DFT results

compound	space group	experiment	functional	remark	formation energy [eV per atom]
SrAu2Te2	#164	-	r2SCAN+D4	doubtful: it includes the strain energy of another functional's geometry	-0.75
Sc2O2S	P-3m1	Sc2O2S (hexagonal, P63/mmc): formation enthalpy -1828 kJ/mol (298 K)	r2SCAN	-	-3.36
CsNaH2	#160	-	r2SCAN	-	-0.17
Be4Zn4S5Se3	#160	-	optPBE-vdW	doubtful: it includes the strain energy of another functional's geometry	-0.91
TiSi3C4	#115	-	PET-OMat-S (machine-learned potential)	-	-0.15
Li2AuBr	#225	-	PET-MAD-S 1.6 (machine-learned potential)	-	-0.77
TiAu4Al	#65	-	PBEsol	-	-0.46
ZrTi5C6	#164	-	r2SCAN	-	-1.01
Sr2MgTeO6	C2/m	-	r2SCAN+D3(BJ)-ATM	-	-2.61
TiWCN	#109	-	HSE06	-	-0.68
BIBO (BiB3O6)	-	-	LDA	doubtful: it relaxed to a cell whose proportions differ from the given one's by over 8%	-2.44
LiSrP	P4/nmm	-	SCAN	doubtful: it includes the strain energy of another functional's geometry	-1.14
TaGe	#225	-	HSE06	-	0.06
Sr6SnGeO2	Fm-3m	-	LDA	-	-1.66
RbAuO2	Cmcm	-	LDA	doubtful: it includes the strain energy of another functional's geometry	-1.05
NbNi2Ga	#123	-	r2SCAN	-	-0.30